First-principles data

We ran DFT-HSE06 on V_N defect in the interface region of Al2SiO5 on GaN(0001) (4.1 Å inside GaN from its Ga-polar (0001) interface with Al2SiO5 (interface 1), bonded to 4 Ga) (remark: one site in one model; a metastable level; this method missed its lab check) and found that its Fermi level above the amorphous Al2SiO5 VBM at which charge states +2 and +1 have equal formation energy is 1.17 eV and its (+2/+1) charge transition level below the CBM of amorphous Al2SiO5 is 4.55 eV.